First-principles data

At the LAK level, O incorporated on the N sublattice in Mo₃CrC₂N₂ (P-3m1, trigonal) (on 1 of 8 sublattice sites) (remark: doubtful: it includes the strain energy of another functional's geometry) shows a substitution energy of -1.74 eV.
According to r²SCAN+D3(BJ)-ATM, a 2D slab of H₂Al₂S₃O has a mean in-plane Young's modulus of the sheet of 62.95 N/m.